Simulation summary

Within RPBE + harmonic transition-state theory on rescaled rev-vdW-DF2 geometries and vibrations, B diffusing outward at the Mo/Si-terminated (110) surface of MoSi2 in its tetragonal form (1.9 boron atoms per square nanometer, reaching the best surface site from the best buried site no deeper than 2.15 Å) (remark: not checked against measurements; metastable, as a structure with a displaced host atom lies lower; the highest saddle may be that of a move along the surface; the saddle leads to a state with a displaced host atom) is found to have a log10 of the rate constant in s⁻¹ (200 °C) of 11.6, a log10 of the rate constant in s⁻¹ (300 °C) of 11.9 and a log10 of the rate constant in s⁻¹ (400 °C) of 12.1.
Within r2SCAN+rVV10 + harmonic transition-state theory on rescaled rev-vdW-DF2 geometries and vibrations, N out-diffusion at the Si-terminated C49-TiSi2(021) surface (axes a < c < b, the most weakly bound atom of an adsorbed layer of 4.9 N atoms/nm² (4 per cell), with the others left on the surface, from its most stable site up to 2.37 Å deep to that on the surface) (remark: not checked against measurements; the real surface would probably be partly covered by its own adatoms) is found to have a log10 of the rate constant in s⁻¹ (200 °C) of 5.3, a log10 of the rate constant in s⁻¹ (300 °C) of 6.6 and a log10 of the rate constant in s⁻¹ (400 °C) of 7.6.